TiKON (I212121) was studied in GW (G0W0@r²SCAN), where its calculated band gap equals 4.06 eV.
Within HSE, Cs2KSiF7 (P4/mbm) is found to have a calculated min. direct gap of 7.65 eV.
Within r²SCAN+rVV10, Al2SiSe (P-4m2) is found to have a G of 37 GPa and a Young's modulus of elasticity of 94 GPa.
Sb4As2Te2Se (P-3m1) was studied in r²SCAN+rVV10, where its atomic volume equals 28.8 Å³/atom.
The (001) facet of Cd3Pd2 (Immm) was studied in RPBE (remark: relaxed again to a volume 10% larger than its try's), where its RPBE-calculated hydrogen adsorption energy ΔE_H* equals 0.47 eV.
Within r²SCAN+rVV10, BaMg3GeBiI (P-3m1) is found to have a formation enthalpy of -0.83 eV/atom.
Within r²SCAN, the (110) surface of Co2HfGa (Fm-3m) is found to have a non-dissociative NH3 adsorption energy with the r2SCAN functional of -1.25 eV.
Within r²SCAN, NiW4S8 (P63mc) (elements: metals) is found to have an E_form of the lowest-energy stoichiometric antisite pair of 6.07 eV.
Within PBE0, δ-V2LiO5 is found to have a magnetization M of 0.12 μB/atom.
PaHgF7 (P21/m) was studied in r²SCAN+rVV10, where its atomic volume equals 13.5 Å³/atom.
HfZr3C2 (P-3m1) was studied in r²SCAN, where its calculated band gap equals 0.00 eV.
Within r²SCAN+rVV10, HgK2Se (Fm-3m) is found to have a K0 of 22 GPa.
Within r²SCAN, Hf3Y2CaTe3 (I4/mmm) is found to have a mass density of 7.78 g/cm3, a formation energy ΔEcp relative to the most competing phases of 70 meV atom⁻¹, a cohesive energy (E_coh) of 5.07 eV/atom and a DOS at the Fermi level of 0.37 per eV per atom.
CuZr2Si2PSe (P4/nmm) was studied in r²SCAN, where its mass density equals 5.81 g/cm3, its formation energy ΔEcp relative to the most competing phases equals 11 meV atom⁻¹, its cohesive energy (E_coh) equals 5.33 eV/atom and its DOS at the Fermi level equals 0.12 per eV per atom.
Within r²SCAN, Zr12PtC8Bi8 (R-3m) is found to have a magnetization M of 0.00 μB/atom.
Within r²SCAN, Ag3S2O7 (P-1) is found to have a G of 11 GPa and a Young's modulus of elasticity of 28 GPa.